Computed values

| formula | space group | case | theory | IP [eV] |
|---|---|---|---|---|
| Al2O3 | Pbcn | (100) surface, 3.5 Å film | GGA-PBE | 6.10 |